Calculated properties

InNiSm in P-62m, no. 189 by r²SCAN => g(E_F) 0.94 per eV per atom
Zn8Pt3Ba3 in Immm, no. 71 by r²SCAN => g(E_F) 0.51 per eV per atom
Pa2NiLiS5 in Cmc21, no. 36 by r²SCAN => g(E_F) 0.47 per eV per atom
CrCeOS2 in C2/m, no. 12 by r²SCAN => g(E_F) 0.45 per eV per atom
Ta3YC4 in Cmmm, no. 65 by r²SCAN => g(E_F) 0.27 per eV per atom
ordered Sr0.75Ca0.25Zn2 in R3m, no. 160 by r²SCAN => g(E_F) 0.60 per eV per atom
Al3Sr in P63/mmc, no. 194 by r²SCAN => g(E_F) 0.63 per eV per atom
Pd4Sr3Ge4 in Immm, no. 71 by r²SCAN => g(E_F) 0.44 per eV per atom
In3Pt2La in P6/mmm, no. 191 by r²SCAN => g(E_F) 0.42 per eV per atom
IrAuZn2 in I4/mmm by r²SCAN => g(E_F) 0.25 per eV per atom
TmAsSe in Pnma, no. 62 by r²SCAN => g(E_F) 0.009 per eV per atom
SrBaGe3 in Cmcm, no. 63 by r²SCAN => g(E_F) 0.56 per eV per atom